formula; symmetry; case; theory; remark; result
monoclinic MgAu₂F₈; C2/m; (110) surface, F-terminated, with AuF beneath; r²SCAN+rVV10; -; "energy of occupied surface states above the valence band maximum 0.22 eV; half the trace of the surface stress tensor (tensile positive) -0.3 N/m"
rhombohedral thallium bismuth telluride; R3̄m; (101̄1) surface, terminated by half a layer of Bi, with Te beneath, from the bulk band edges; r²SCAN+rVV10; -; E_vac − E_CBM 3.86 eV
hexagonal magnesium imide; P6/m; point defect Zn_{Mg}, site 6k, fractional coordinates 0.13, 0.72, 0.5, μi from the compound's decomposition phase equilibrium; r²SCAN with HSE06 band edges; -; midgap formation energy 0.78 eV
rhombohedral tricalcium tungstate; R3̄; point defect Cl_{O}, Wyckoff position 18f (0.03, 0.19, 0.4), at the chemical potential limit most favorable to the defect; r²SCAN with HSE06 band edges; further charges may be stable; "charge-state +1 formation energy (EF at the VB maximum) -2.06 eV; charge-state 0 formation energy (EF at the VB maximum) 1.60 eV"
BaNiO2; Cmcm; N on O's site; hybrid DFT (HSE06); -; "(0/1−) defect level above the top of the valence band 1.35 eV; (0/1−) defect level below the bottom of the conduction band 1.33 eV"
Li2TiF6; P42/mnm; (110) surface, ending in F over 2 F, from the bulk band edges; hybrid DFT (HSE06); -; ionization potential 11.44 eV
BaTe2F10; C2/c; F vacancy, site 8f at 0.17 0.1 0.46, in the growth that favours it most; r²SCAN+rVV10 with HSE06 band edges; further charges may be stable; midgap formation energy 1.00 eV
LaCO; C2/m; O vacancy; r²SCAN with HSE06 band edges; further charges may be stable; photoluminescence linewidth at 300 K for recombination of a valence-band hole with the defect in charge state +1 0.52 eV
m-hafnium oxide; -; point defect Ta_{Hf}; hybrid DFT (HSE06); -; "(1+/0) defect level above the top of the valence band 4.46 eV; (1+/0) defect level below the bottom of the conduction band 1.26 eV; (0/1−) defect level above the top of the valence band 5.07 eV; (0/1−) defect level below the bottom of the conduction band 0.65 eV"
cubic ordered AlSb₀.₁₂₅As₀.₈₇₅; F4̄3m; point defect O_{As}, 24g (0.5, 0.25, 0.25); r²SCAN with HSE06 band edges; further charges may be stable; "(1+/1−) defect level above the top of the valence band 0.91 eV; (1+/1−) defect level below the bottom of the conduction band 0.74 eV"
monoclinic Ba₆Si₂O; P2₁/c; (001) surface, terminated by half a layer of O, with 2 Ba beneath; DFT (r2SCAN); -; surface energy per unit area 0.42 J m⁻²
hexagonal Fe₆Ge₂B; P6̄2m; (101̄0) surface, Fe-terminated, with Ge beneath; DFT (r2SCAN); -; local magnetic moment of the topmost Fe atoms 2.76 μ_B
orthorhombic Ti₂Pd₃; Cmcm; (001) surface, Ti₂Pd₃-terminated, with Ti₂Pd₃ beneath; DFT (r2SCAN); -; work function 4.31 eV
CaFe2O4-type strontium yttrium oxide; -; point defect La_{Sr}, under the most favorable growth conditions for the defect; r²SCAN with HSE06 band edges; further charges may be stable; midgap formation energy -1.43 eV
half-Heusler yttrium platinum antimonide; -; (100) surface, terminated by half a layer of Pt, with YSb beneath; DFT (r2SCAN); -; half the trace of the surface stress tensor (tensile positive) 0.2 N/m
Sr4CaMn2O6S2; P-4m2; neutral Ca vacancy, Ca-rich; DFT (r2SCAN); -; "formation energy without structural relaxation 5.74 eV; change in total magnetic moment -2 μ_B"
delta-dinickel silicide; -; dilute limit of Fe doping; DFT (r2SCAN); "it replaces Ni; with a chemical potential of -0.64 eV for the replaced atom"; solution energy E_sol (elemental solute reference) 0.01 eV
tetragonal La₆FeCoIn₂; I4mm; (101) surface, La₃In-terminated, with Fe beneath; DFT (r2SCAN); -; work function 2.92 eV
tetragonal ordered Mg₀.₂Hg₀.₈Te; I4̄m2; (001) surface, terminated by half a layer of Hg, with Te, Hg, Te, Hg, Te and Mg beneath, from the bulk band edges; r²SCAN+rVV10; -; E_vac − E_CBM 4.90 eV
tetragonal Y₄Si₂O₇S₃; I4₁/amd; point defect F_{O}, site multiplicity 16, Wyckoff letter h, frac. coords 0 0.02 0.17; r²SCAN with HSE06 band edges; -; "(1+/1−) defect level above the top of the valence band 3.29 eV; (1+/1−) defect level below the bottom of the conduction band 0.24 eV"
B2 iron rhodium; Pm3̄m; (110) surface, FeRh-terminated, with FeRh beneath; DFT (r2SCAN); -; work function 4.78 eV
monoclinic Ni₁₃In₉; C2/m; neutral point defect V_{Ni}, Wyckoff 8j, x = 0.19, y = 0.26, z = 0.16, nickel-rich growth; DFT (r2SCAN); -; "formation energy without structural relaxation 0.19 eV; change in total magnetic moment 0.0 μ_B"
Cu2CdSnSeS3; Cm; (010) surface, ending in half a plane of CuS over CdSnSeS, from the bulk band edges; hybrid DFT (HSE06); -; E_vac − E_CBM 5.20 eV
rhombohedral TlCd(NO₂)₃; R3; point defect F_{O}, Wyckoff position 9b (0.0, 0.77, 0.29), chemical potentials fixed by the host's decomposition products; r²SCAN with HSE06 band edges; further charges may be stable; "charge-state +1 formation energy (EF at the VB maximum) 0.80 eV; charge-state 0 formation energy (EF at the VB maximum) 1.86 eV"
cubic GaTaF₆; Fm3̄m; (100) surface, F-terminated, with GaTaF₄ beneath; DFT (r2SCAN); -; surface energy per unit area 0.03 J m⁻²
trigonal ordered Ge₀.₅Si₀.₅O₂; P3₁21; point defect Cl_{O}, 6c site (0.13, 0.72, 0.79), most favorable growth conditions for this defect; r²SCAN with HSE06 band edges; -; midgap formation energy 1.61 eV
wolframite-type manganese molybdate; -; (001) surface, O-terminated, with O and MnMo beneath, from the bulk band edges; r²SCAN+U; -; E_vac − E_CBM 5.01 eV
monoclinic AgInAl₄Te₈; C2; (100) surface, terminated by Te (out of AlTe₂), with AlTe (out of AlTe₂) and Te beneath, from the bulk band edges; r²SCAN+rVV10; -; E_vac − E_CBM 4.68 eV
beta-silicon nitride; P6₃/m; Hᵢ–Ti_{Si} complex; hybrid DFT (HSE06); -; "(1+/0) defect level above the top of the valence band 2.76 eV; (1+/0) defect level below the bottom of the conduction band 3.01 eV; (0/1−) defect level above the top of the valence band 3.00 eV; (0/1−) defect level below the bottom of the conduction band 2.78 eV; (1−/2−) defect level above the top of the valence band 4.59 eV; (1−/2−) defect level below the bottom of the conduction band 1.19 eV"
monoclinic Ca₆Ag₃Ge₅; Cm; (201̄) surface, Ca-terminated, with CaGe, Ca and Ge beneath; DFT (r2SCAN); -; work function 2.62 eV
monoclinic Ca₈Ga₂Al; C2/m; (201) surface, Ca-terminated, with 2 Ca beneath; DFT (r2SCAN); -; vertical relaxation of surface calcium (negative towards the centre of the slab) 0.12 angstrom
Zr4AlC3; P63/mmc; -; DFT (r2SCAN); -; atomic volume 15.3 Å³ per atom